PBE predicts that 2H-CuAlO2 (P63/mmc) (-3.6% biaxial strain in the (0001) plane, other dimensions held) has a lowest optical phonon at the zone centre (negative if imaginary) of 71.96 cm⁻¹.
MACE-MPA-0+D3(BJ) (machine-learned potential) gives TiNiGe half-Heusler a lowest optical phonon at the zone centre (negative if imaginary) of 234.6 cm⁻¹.